Calculated properties

[r2SCAN] Ba₂PtCuSb₂ (Amm2, No. 38): D(E) averaged from about 0.4 eV below to about 0.4 eV above E_F = 0.410 states/eV per atom
[r2SCAN] NbWMoO₉ (P3m1, No. 156) (remark: doubtful): D(E) averaged from about 0.4 eV below to about 0.4 eV above E_F = 0.335 states/eV per atom